Y3PtZn3Si2, (10-10) film, about 12 Å thick (on the ordered crystal's own axes), with La for the outermost Y; PBEsol; density of states within about 0.2 eV of the Fermi level 0.523 states/eV per atom
InAuNiSn [C2/m], (010) surface, 4.1 Å film; HSE06; density of states within about 0.2 eV of the Fermi level 0.339 states/eV per atom
Hf2MoPtSi2 [Pmc21], (010) surface, 15.4 Å film; HSE06; density of states within about 0.2 eV of the Fermi level 0.524 states/eV per atom
Ba₂Au₆Ge₃ [P-62m, #189], (10-10) surface, 6.8 Å thick film; r²SCAN; density of states within about 0.2 eV of the Fermi level 0.674 states/eV per atom
LaOsGe₃ [I4mm, #107], (100) surface, 8.8 Å thick film; WC (remark: doubtful); density of states within about 0.2 eV of the Fermi level 0.534 states/eV per atom
MoIr₅Al₄ [P4/mmm, #123], (101) surface, 8.6 Å thick film; PBEsol; density of states within about 0.2 eV of the Fermi level 0.480 states/eV per atom
La₃RhAu, (110)-cut slab, ca. 12 Å thick, in the ordered crystal's own setting; r²SCAN; density of states within about 0.2 eV of the Fermi level 1.011 states/eV per atom
TaPt2Se3Te3 [Cm]; OFR2; density of states within about 0.2 eV of the Fermi level 0.479 states/eV per atom
Pd₃Al [I4/mcm, #140]; r2SCAN+SOC; density of states within about 0.2 eV of the Fermi level 0.469 states/eV per atom
GeSiCSn [Pmm2, #25]; LDA; density of states within about 0.2 eV of the Fermi level 0.162 states/eV per atom
Ag2ClF2 [Fddd]; optB88-vdW; density of states within about 0.2 eV of the Fermi level 0.663 states/eV per atom
LaNiGe₂ [Cmcm, #63]; SG4; density of states within about 0.2 eV of the Fermi level 0.474 states/eV per atom
CoPtNi2Al2 [P4mm], (110) surface, 8.0 Å film; HSE12s; density of states within about 0.2 eV of the Fermi level 0.343 states/eV per atom; spin polarisation near the Fermi level -2.33 %; largest spin moment on one atom 2.025 μB
ZrPd7As2 [I4/mmm], (100) surface, 4.0 Å film; r²SCAN (remark: doubtful); density of states within about 0.2 eV of the Fermi level 0.513 states/eV per atom
Ti₅Mo [P-1, #2]; r²SCAN; density of states within about 0.2 eV of the Fermi level 1.125 states/eV per atom
Ba2PtCuZn6 [R-3m]; HSE06; density of states within about 0.2 eV of the Fermi level 0.452 states/eV per atom